Within r²SCAN, CaPt4Si12 in Im-3 is found to have an occupation n_5d per Pt atom of 8.9, a band center ε_5d − E_F of occupied Pt states of -4.30 eV, an occupation n_3p per Si atom of 2.7 and a band center ε_3p − E_F of occupied Si states of -3.47 eV.